Computed values

According to r2SCAN+rVV10, C2Li2MgO6 in #12 has a density of 2.43 g/cm³, an energy above competing phases of 42 meV/atom and a cohesive energy of 5.52 eV/atom.